r2SCAN predicts that tetragonal Y4ScZn5 (P4/mmm) has a reflectance (λ = 450 nm) of 49 %, a reflectance (λ = 550 nm) of 49 %, a reflectance (λ = 633 nm) of 49 % and a reflectance (λ = 650 nm) of 49 %.

r2SCAN predicts that orthorhombic SrPdAu (Imma) has a reflectance (λ = 450 nm) of 54 %, a reflectance (λ = 550 nm) of 60 %, a reflectance (λ = 633 nm) of 59 % and a reflectance (λ = 650 nm) of 59 %.

r2SCAN predicts that CeIrH3 (Cmcm) has a reflectance (λ = 450 nm) of 35 %, a reflectance (λ = 550 nm) of 41 %, a reflectance (λ = 633 nm) of 49 % and a reflectance (λ = 650 nm) of 50 %.

r²SCAN+rVV10 gives rhombohedral AuSb3 (R-3m) a reflectance (λ = 450 nm) of 88 %, a reflectance (λ = 550 nm) of 88 %, a reflectance (λ = 633 nm) of 88 % and a reflectance (λ = 650 nm) of 88 %.

r2SCAN gives hexagonal SrIr3Sn2 (P6/mmm) a reflectance (λ = 450 nm) of 45 %, a reflectance (λ = 550 nm) of 62 %, a reflectance (λ = 633 nm) of 61 % and a reflectance (λ = 650 nm) of 59 %.

r2SCAN gives orthorhombic MoRuB (Pnma) a reflectance (λ = 450 nm) of 58 %, a reflectance (λ = 550 nm) of 59 %, a reflectance (λ = 633 nm) of 58 % and a reflectance (λ = 650 nm) of 59 %.

r2SCAN predicts that tetragonal V2CrNi (P4/mmm) has a reflectance (λ = 450 nm) of 60 %, a reflectance (λ = 550 nm) of 54 %, a reflectance (λ = 633 nm) of 54 % and a reflectance (λ = 650 nm) of 54 %.

r2SCAN predicts that tetragonal Y5IrS4 (I4/mmm) has a reflectance (λ = 450 nm) of 34 %, a reflectance (λ = 550 nm) of 25 %, a reflectance (λ = 633 nm) of 39 % and a reflectance (λ = 650 nm) of 41 %.

r2SCAN gives orthorhombic Ba3Au2Ge2 (Immm) a reflectance (λ = 450 nm) of 37 %, a reflectance (λ = 550 nm) of 40 %, a reflectance (λ = 633 nm) of 39 % and a reflectance (λ = 650 nm) of 38 %.

r2SCAN gives orthorhombic Sr3Rh3Cu8 (Immm) a reflectance (λ = 450 nm) of 51 %, a reflectance (λ = 550 nm) of 53 %, a reflectance (λ = 633 nm) of 53 % and a reflectance (λ = 650 nm) of 54 %.

r2SCAN predicts that cubic YNbAl4 (F-43m) has a reflectance (λ = 450 nm) of 54 %, a reflectance (λ = 550 nm) of 57 %, a reflectance (λ = 633 nm) of 56 % and a reflectance (λ = 650 nm) of 57 %.

r2SCAN predicts that tetragonal Mn2Co2IrPtGa2 (P-4m2) has a reflectance (λ = 450 nm) of 48 %, a reflectance (λ = 550 nm) of 47 %, a reflectance (λ = 633 nm) of 43 % and a reflectance (λ = 650 nm) of 42 %.

r2SCAN gives Ba2AlGe3 (Pmm2) a reflectance (λ = 450 nm) of 40 %, a reflectance (λ = 550 nm) of 41 %, a reflectance (λ = 633 nm) of 35 % and a reflectance (λ = 650 nm) of 34 %.

r2SCAN predicts that tetragonal MnCuAs (P4/nmm) has a reflectance (λ = 450 nm) of 50 %, a reflectance (λ = 550 nm) of 53 %, a reflectance (λ = 633 nm) of 53 % and a reflectance (λ = 650 nm) of 53 %.

r2SCAN gives orthorhombic Pt6Cu5Au (Immm) a reflectance (λ = 450 nm) of 56 %, a reflectance (λ = 550 nm) of 63 %, a reflectance (λ = 633 nm) of 68 % and a reflectance (λ = 650 nm) of 69 %.

r2SCAN predicts that orthorhombic Pd2Cu3Ga8 (Cmmm) has a reflectance (λ = 450 nm) of 67 %, a reflectance (λ = 550 nm) of 67 %, a reflectance (λ = 633 nm) of 66 % and a reflectance (λ = 650 nm) of 66 %.

r2SCAN predicts that tetragonal VPd2Au2 (I4/mmm) has a reflectance (λ = 450 nm) of 54 %, a reflectance (λ = 550 nm) of 64 %, a reflectance (λ = 633 nm) of 64 % and a reflectance (λ = 650 nm) of 64 %.

r2SCAN predicts that tetragonal HoSe2 (P4/nmm) has a reflectance (λ = 450 nm) of 17 %, a reflectance (λ = 550 nm) of 29 %, a reflectance (λ = 633 nm) of 51 % and a reflectance (λ = 650 nm) of 55 %.

r2SCAN predicts that tetragonal Zr2Pd3Ag (P4mm) has a reflectance (λ = 450 nm) of 42 %, a reflectance (λ = 550 nm) of 43 %, a reflectance (λ = 633 nm) of 39 % and a reflectance (λ = 650 nm) of 38 %.

r2SCAN gives hexagonal YAuGa (P63/mmc) a reflectance (λ = 450 nm) of 36 %, a reflectance (λ = 550 nm) of 49 %, a reflectance (λ = 633 nm) of 56 % and a reflectance (λ = 650 nm) of 55 %.

r2SCAN predicts that tetragonal Ir5Sn6Bi (I4mm) has a reflectance (λ = 450 nm) of 49 %, a reflectance (λ = 550 nm) of 49 %, a reflectance (λ = 633 nm) of 51 % and a reflectance (λ = 650 nm) of 50 %.

r2SCAN gives PdTiO4 (Cmmm) a reflectance (λ = 450 nm) of 39 %, a reflectance (λ = 550 nm) of 36 %, a reflectance (λ = 633 nm) of 34 % and a reflectance (λ = 650 nm) of 33 %.

r2SCAN predicts that Ta2Cu (I4/mmm) has a reflectance (λ = 450 nm) of 56 %, a reflectance (λ = 550 nm) of 54 %, a reflectance (λ = 633 nm) of 55 % and a reflectance (λ = 650 nm) of 56 %.

r2SCAN gives BaCu3In3 (Pmmn) a reflectance (λ = 450 nm) of 56 %, a reflectance (λ = 550 nm) of 53 %, a reflectance (λ = 633 nm) of 64 % and a reflectance (λ = 650 nm) of 67 %.

r2SCAN predicts that monoclinic Pd2Ag2AuIn2 (C2/m) has a reflectance (λ = 450 nm) of 55 %, a reflectance (λ = 550 nm) of 59 %, a reflectance (λ = 633 nm) of 70 % and a reflectance (λ = 650 nm) of 72 %.

r2SCAN predicts that orthorhombic Sc3MoC3 (Cmcm) has a reflectance (λ = 450 nm) of 39 %, a reflectance (λ = 550 nm) of 41 %, a reflectance (λ = 633 nm) of 45 % and a reflectance (λ = 650 nm) of 46 %.

r²SCAN+rVV10 predicts that monoclinic Sc4Bi2SbTe (P2/m) has a reflectance (λ = 450 nm) of 43 %, a reflectance (λ = 550 nm) of 42 %, a reflectance (λ = 633 nm) of 41 % and a reflectance (λ = 650 nm) of 41 %.

r2SCAN predicts that tetragonal TaNb2Ru (P4/mmm) has a reflectance (λ = 450 nm) of 56 %, a reflectance (λ = 550 nm) of 58 %, a reflectance (λ = 633 nm) of 60 % and a reflectance (λ = 650 nm) of 61 %.

r2SCAN gives Nb2VW3Mo6 (Immm) a reflectance (λ = 450 nm) of 59 %, a reflectance (λ = 550 nm) of 58 %, a reflectance (λ = 633 nm) of 61 % and a reflectance (λ = 650 nm) of 61 %.

r2SCAN predicts that La2PdPt3Sn2 (P3m1) has a reflectance (λ = 450 nm) of 38 %, a reflectance (λ = 550 nm) of 35 %, a reflectance (λ = 633 nm) of 43 % and a reflectance (λ = 650 nm) of 46 %.

r2SCAN gives rhombohedral CdMo6S8 (R-3) a reflectance (λ = 450 nm) of 45 %, a reflectance (λ = 550 nm) of 40 %, a reflectance (λ = 633 nm) of 44 % and a reflectance (λ = 650 nm) of 44 %.

r2SCAN gives half-Heusler TiFeSb a reflectance (λ = 450 nm) of 46 %, a reflectance (λ = 550 nm) of 41 %, a reflectance (λ = 633 nm) of 40 % and a reflectance (λ = 650 nm) of 40 %.